Computed values

| crystal | symmetry | case | theory | remark | surface energy [J/m²] | measured |
|---|---|---|---|---|---|---|
| monoclinic CaNb(PO4)2 | C2/m, no. 12 | (11-1) facet, terminated by half a layer of CaO2, with O beneath | r2SCAN | - | 0.6 | - |
| monoclinic thallium zinc phosphate | P2_1, no. 4 | (101) facet, O-terminated, with Tl2O beneath | r2SCAN | - | 0.4 | - |
| L12 ScGa3 | Pm-3m, no. 221 | (111) facet, ScGa3-terminated, with ScGa3 beneath | r2SCAN | - | 0.8 | - |
| rocksalt chromium nitride | Fm-3m, no. 225 | (311) facet, terminated by half a layer of N, with Cr beneath | r2SCAN | - | 2.8 | - |
| trigonal zinc sulfide | P3m1, no. 156 | (11-20) facet, ZnS-terminated, with ZnS beneath | r2SCAN | - | 0.5 | - |
| orthorhombic Y3Cu4Ge4 | Immm, no. 71 | (100) facet, Y3Cu4Ge4-terminated, with Y3Cu4Ge4 beneath | r2SCAN | - | 1.7 | - |
| monoclinic Rb8ZrMo6O24 | C2/m, no. 12 | (11-1) facet, terminated by half a layer of O, with O beneath | r2SCAN | - | 0.2 | - |
| hexagonal BaPdTe | P6_3/mmc, no. 194 | (0001) facet, terminated by half a layer of Ba, with PdTe beneath | r2SCAN+rVV10 | The ionisation energy lies outside the usual range, so it may be wrong | 0.9 | - |
| orthorhombic HgP2 | Pna2_1, no. 33 | (010) facet, P-terminated, with Hg beneath | r2SCAN | - | 0.7 | - |
| niobium trisulfide-I | - | (100) facet, S-terminated, with S and Nb beneath | r2SCAN+rVV10 | - | 0.5 | - |
| BaZrV2O8 | P-3m1 | (0001) surface, ending in half a plane of Ba over O | r2SCAN | - | 0.5 | - |
| cubic Hf3TaN | Pm-3m, no. 221 | (110) facet, terminated by half a layer of Hf, with HfTaN beneath | r2SCAN | - | 2.6 | - |
| monoclinic La3NiPd | C2/m, no. 12 | (20-1) facet, La-terminated, with La, La and Ni beneath | r2SCAN | - | 0.6 | - |
| trirutile zinc tantalate | - | (001) facet, terminated by half a layer of ZnO2, with Ta beneath | r2SCAN | - | 1.3 | - |
| orthorhombic HoMnSi | Pnma, no. 62 | (100) facet, Si-terminated, with Mn beneath | r2SCAN | - | 1.8 | - |
| orthorhombic Pr2Tl | Pmmn, no. 59 | (100) facet, Pr2Tl-terminated, with Pr2Tl beneath | r2SCAN | - | 0.8 | - |
| rhombohedral Te4O9 | R-3, no. 148 | (0001) facet, terminated by 3 O, with 3 Te, 3 O and 3 O beneath | r2SCAN+rVV10 | - | 0.3 | - |
| hexagonal NdZnSn | P6_3/mmc, no. 194 | (0001) facet, terminated by half a layer of Nd, with Sn beneath | r2SCAN | - | 1.2 | - |
| Cu2Sb-type MnFeAs | - | (110) facet, terminated by half a layer of Fe, with MnAs beneath | r2SCAN | - | 1.1 | - |
| cubic Ba2IrPtZn6 | Fm-3m, no. 225 | (111) facet, terminated by half a layer of Pt, with BaZn3 beneath | r2SCAN | - | 1.0 | - |
| tetragonal Ru3Si | P4/mmm, no. 123 | (102) facet, Ru-terminated, with RuSi beneath | r2SCAN | - | 2.2 | - |
| orthorhombic CoPd2Te2 | Ibam, no. 72 | (110) facet, Pd-terminated, with Te beneath | r2SCAN | - | 0.9 | - |
| Ba3WO6 | R-3 | (21-34) surface, ending in Ba over Ba2O6 | r2SCAN | - | 0.6 | - |
| monoclinic C8H16FeN4Na2O4S2 | P2_1/c, no. 14 | (100) facet, terminated by half a layer of Na, with 2 H beneath | r2SCAN+rVV10 | - | 0.3 | - |
| Ba2ZnBi2 | Ibam | (110) surface, ending in Ba over Bi | r2SCAN+rVV10 | - | 0.5 | - |
| tetragonal MgMnGe | P4/nmm, no. 129 | (001) facet, Mg-terminated, with Ge beneath | r2SCAN | - | 0.8 | - |
| KCr5S8 | C2/m | (91-1) surface, ending in KCr5S8 over KCr5S8 | r2SCAN | - | 0.9 | - |
| monoclinic Sr2NdBiO6 | P2_1/c, no. 14 | (11-3) facet, terminated by O (out of 3 O), with 2 O (out of 3 O) and O beneath | r2SCAN | - | 1.0 | - |
| KTlO | C2/m | (31-1) surface, ending in KTlO over KTlO | r2SCAN | - | 0.2 | - |
| bcc iron | Im-3m, no. 229 | (100) facet, Fe-terminated, with Fe beneath | r2SCAN | - | 2.4 | Fe (bcc, Im-3m): mean surface energy = 2.1 J/m² |
| Chevrel-phase Mo3Te4 | - | (11-20) facet, Te-terminated, with Te beneath | r2SCAN | - | 0.4 | - |
| luzonite-type In0.75Ga0.25As | P-43m, no. 215 | (100) facet, terminated by half a layer of In, with 2 As beneath | r2SCAN+rVV10 | - | 0.9 | - |